With r2SCAN+rVV10, we obtain for Pb2Fe(CN)6 (P-3, No. 147) a stiffness matrix element C15 of -3.5 GPa.